{"formula": "La₂Ni₂Ir", "sg": "No. 64", "xc": "r²SCAN", "bulk modulus K [GPa]": 101}
{"formula": "CrAl₂C₂", "sg": "No. 5", "xc": "r²SCAN", "bulk modulus K [GPa]": 156}
{"formula": "CeNi3", "sg": "Immm", "xc": "r²SCAN", "bulk modulus K [GPa]": 120}
{"formula": "Sc₃AgSb₂Te₂", "sg": "No. 160", "xc": "r²SCAN", "bulk modulus K [GPa]": 58}
{"formula": "Tl₂₃Cu₈MoBr₄₈", "sg": "No. 2", "xc": "r2SCAN+U+rVV10", "bulk modulus K [GPa]": 27}
{"formula": "LiRhZn₂", "sg": "No. 225", "xc": "r²SCAN", "bulk modulus K [GPa]": 117}
{"formula": "Sr₃La₂Te₂O₁₂", "sg": "No. 14", "xc": "r²SCAN", "bulk modulus K [GPa]": 89}
{"formula": "Ba₂Sc₈Pd₇Sb₈S₂", "sg": "No. 115", "xc": "r²SCAN", "bulk modulus K [GPa]": 84}